Computed values

DFT-r2SCAN gives Pd2PtSb4 in C2/m a n(Sb 5p) per atom summed over filled states of 3.2 and an occupied Sb 5p band centre relative to EF of -3.55 eV.

DFT-r2SCAN predicts that NiIrGe2 in P21/m has a n(Ni 3d) per atom summed over filled states of 8.8, an occupied Ni 3d band centre relative to EF of -2.28 eV, a n(Ir 5d) per atom summed over filled states of 8.1, an occupied Ir 5d band centre relative to EF of -3.24 eV, a n(Ge 4s) per atom summed over filled states of 1.5 and an occupied Ge 4s band centre relative to EF of -9.17 eV.

r2SCAN+rVV10 predicts that C14H12N2O8 in P-1 has a n(N 2p) per atom summed over filled states of 3.4 and an occupied N 2p band center relative to the valence band maximum of -6.68 eV.

r2SCAN+rVV10 gives GaPoI in Pnnm a n(Ga 4s) per atom summed over filled states of 1.2, an occupied Ga 4s band center relative to the valence band maximum of -6.31 eV, a n(Ga 4p) per atom summed over filled states of 1.9, a n(Po 6p) per atom summed over filled states of 3.9, an occupied Po 6p band center relative to the valence band maximum of -2.32 eV and a n(I 5p) per atom summed over filled states of 5.3.

DFT-r2SCAN predicts that Ru2TaGe in I4/mmm has a n(Ru 4d) per atom summed over filled states of 7.4, an occupied Ru 4d band centre relative to EF of -3.51 eV, a n(Ta 5d) per atom summed over filled states of 3.7, an occupied Ta 5d band centre relative to EF of -4.15 eV, a n(Ge 4s) per atom summed over filled states of 1.3 and an occupied Ge 4s band centre relative to EF of -10.73 eV.

r2SCAN+U predicts that FeCm2SbO7 in Imma has a n(Fe 3d) per atom summed over filled states of 5.6, an occupied Fe 3d band center relative to the valence band maximum of -6.15 eV, a Cm 6d orbital occupancy per atom of 1.1, a centre of the filled Cm 6d band with respect to the valence band maximum of -3.82 eV, a Cm 5f orbital occupancy per atom of 7.1 and a centre of the filled Cm 5f band with respect to the valence band maximum of -1.37 eV.

DFT-r2SCAN predicts that FeZn8 in I4/mmm has a n(Fe 3d) per atom summed over filled states of 7.0, an occupied Fe 3d band centre relative to EF of -2.56 eV, a n(Zn 3d) per atom summed over filled states of 10 and an occupied Zn 3d band centre relative to EF of -8.02 eV.

DFT-r2SCAN predicts that Ca3MgZn in Cmcm has a n(Zn 3d) per atom summed over filled states of 10 and an occupied Zn 3d band centre relative to EF of -6.99 eV.

DFT-r2SCAN gives Na3ScRh2O6 in C2/m a n(Sc 3d) per atom summed over filled states of 1.2, an occupied Sc 3d band center relative to the valence band maximum of -4.22 eV, a n(Rh 4d) per atom summed over filled states of 7.4, an occupied Rh 4d band center relative to the valence band maximum of -2.31 eV, a n(O 2p) per atom summed over filled states of 5.0 and an occupied O 2p band center relative to the valence band maximum of -3.93 eV.

DFT-r2SCAN gives MnPd12Sn3 in P4/mmm a n(Sn 5p) per atom summed over filled states of 2.4 and an occupied Sn 5p band centre relative to EF of -4.25 eV.

DFT-r2SCAN gives Ca2ZrTiGe2O10 in P-1 a n(Ge 4p) per atom summed over filled states of 1.0, an occupied Ge 4p band center relative to the valence band maximum of -3.90 eV, a n(O 2p) per atom summed over filled states of 5.0 and an occupied O 2p band center relative to the valence band maximum of -2.02 eV.

DFT-r2SCAN predicts that Ta3Sb in Pm-3n has a n(Ta 5d) per atom summed over filled states of 4.2, an occupied Ta 5d band centre relative to EF of -2.15 eV, a n(Sb 5s) per atom summed over filled states of 1.4, an occupied Sb 5s band centre relative to EF of -11.12 eV, a n(Sb 5p) per atom summed over filled states of 3.4 and an occupied Sb 5p band centre relative to EF of -4.74 eV.

DFT-r2SCAN gives SrIr2Ga2B in P4/mmm a n(Ir 5d) per atom summed over filled states of 7.9, an occupied Ir 5d band centre relative to EF of -4.23 eV, a n(Ga 4s) per atom summed over filled states of 1.2, an occupied Ga 4s band centre relative to EF of -7.56 eV, a n(Ga 4p) per atom summed over filled states of 2.4 and an occupied Ga 4p band centre relative to EF of -3.73 eV.

r2SCAN+rVV10 gives C15H9NO6 in P-1 a n(C 2p) per atom summed over filled states of 2.6, an occupied C 2p band center relative to the valence band maximum of -5.13 eV, a n(H 1s) per atom summed over filled states of 0.6, an occupied H 1s band center relative to the valence band maximum of -6.30 eV, a n(O 2p) per atom summed over filled states of 4.4 and an occupied O 2p band center relative to the valence band maximum of -4.58 eV.

r2SCAN+rVV10 gives Cs2NaInAt6 in Fm-3m a n(At 6p) per atom summed over filled states of 5.4 and an occupied At 6p band center relative to the valence band maximum of -1.29 eV.

DFT-r2SCAN predicts that Ca2AgZn4Ge3 in P-4m2 has a n(Ag 4d) per atom summed over filled states of 9.8, an occupied Ag 4d band centre relative to EF of -5.24 eV, a n(Zn 3d) per atom summed over filled states of 10, an occupied Zn 3d band centre relative to EF of -7.78 eV, a n(Ge 4s) per atom summed over filled states of 1.7 and an occupied Ge 4s band centre relative to EF of -8.85 eV.

r2SCAN+rVV10 gives Ag2HgSiTe2Se2 in C2 a n(Ag 4d) per atom summed over filled states of 9.9, an occupied Ag 4d band center relative to the valence band maximum of -3.70 eV, a n(Hg 5d) per atom summed over filled states of 10, an occupied Hg 5d band center relative to the valence band maximum of -6.99 eV, a n(Si 3p) per atom summed over filled states of 2.4 and a n(Te 5s) per atom summed over filled states of 1.8.

r2SCAN+rVV10 predicts that Sr3Al2As4 in C2/c has a n(Al 3p) per atom summed over filled states of 1.9, a n(As 4s) per atom summed over filled states of 1.6, an occupied As 4s band center relative to the valence band maximum of -10.30 eV, a n(As 4p) per atom summed over filled states of 4.4 and an occupied As 4p band center relative to the valence band maximum of -2.01 eV.

r2SCAN+U gives NaAg2CrCl6 in P21/c a n(Ag 4d) per atom summed over filled states of 9.9, an occupied Ag 4d band center relative to the valence band maximum of -1.56 eV, a n(Cr 3d) per atom summed over filled states of 4.4, an occupied Cr 3d band center relative to the valence band maximum of -2.81 eV, a n(Cl 3p) per atom summed over filled states of 5.5 and an occupied Cl 3p band center relative to the valence band maximum of -2.67 eV.

DFT-r2SCAN predicts that MgTiPt2 in P4/mmm has a n(Ti 3d) per atom summed over filled states of 2.8, an occupied Ti 3d band centre relative to EF of -2.40 eV, a n(Pt 5d) per atom summed over filled states of 9.1 and an occupied Pt 5d band centre relative to EF of -3.92 eV.

r2SCAN+U gives Mn3B7O13Cl in F-43c a n(Cl 3p) per atom summed over filled states of 5.7 and an occupied Cl 3p band center relative to the valence band maximum of -2.46 eV.

DFT-r2SCAN gives Ca2IrGa6 in C2/m a n(Ir 5d) per atom summed over filled states of 8.1, an occupied Ir 5d band centre relative to EF of -2.76 eV, a n(Ga 4s) per atom summed over filled states of 1.2, an occupied Ga 4s band centre relative to EF of -6.30 eV, a n(Ga 4p) per atom summed over filled states of 2.3 and an occupied Ga 4p band centre relative to EF of -3.36 eV.

r2SCAN+rVV10 predicts that C8H12Cl2CuN6 in P21/c has a n(H 1s) per atom summed over filled states of 0.7, an occupied H 1s band center relative to the valence band maximum of -5.90 eV, a n(Cl 3p) per atom summed over filled states of 5.6 and an occupied Cl 3p band center relative to the valence band maximum of -1.56 eV.

DFT-r2SCAN predicts that SrScIn in P63/mmc has a n(Sc 3d) per atom summed over filled states of 1.7, an occupied Sc 3d band centre relative to EF of -0.99 eV, a n(In 5s) per atom summed over filled states of 1.4, an occupied In 5s band centre relative to EF of -5.36 eV, a n(In 5p) per atom summed over filled states of 3.3 and an occupied In 5p band centre relative to EF of -1.26 eV.